DFT results

When Mg3Y3CuZnAl in P-6 is calculated with HSE06, the electronic DOS in a window of about ±0.4 eV centered on the Fermi energy is 0.531 states/eV per atom.

When Va_{Ga}⁰ (site 6 of 7) in Ga₇N₂P₃As₂ in P1 (28-atom simulation cell, with respect to the elemental phases) is calculated with r2SCAN, the E_form is 4.29 eV.

We ran r2SCAN+rVV10 on Hg_{Al} (site 6 of 6) in Al₂O₃ in Pm (1 out of 12) and found that its calculated max. energy gap near EF is 2.973 eV and its calculated gap between the highest occupied and lowest unoccupied levels is 0.119 eV. In the lab, undoped Al2O3 (phase not stated) shows a band gap of 8.86 eV.

When As_{S} in Ba₂SH₂ in P3̄m1 (1 out of 6) is calculated with LDA, the calculated max. energy gap near EF is 1.218 eV and the calculated gap between the highest occupied and lowest unoccupied levels is 0.000 eV.